DFT results

## BaMg6Ag3Au (P-6m2)
vdW-DF3-opt1 results
remark: doubtful: it includes the strain energy of another functional's geometry
ΔE_mix vs. P-6m2 BaMg6Ag4 and P-6m2 BaMg6Au4: -14.27 meV/atom